Calculated properties

[r2SCAN+rVV10] Y₅AlTe₄ (#87), (100) facet, YTe-terminated, with YAl beneath: vacuum work function = 3.35 eV